Y₂GaTe (space group R3̄m, rhombohedral) / vdW-DF3-opt1 / computed VBM–CBM gap 0.0 eV
Ti₂VWN₂ (space group P4mm, tetragonal), constrained to the Ti₂TaWN₂ lattice / HSE06 / computed VBM–CBM gap 0.0 eV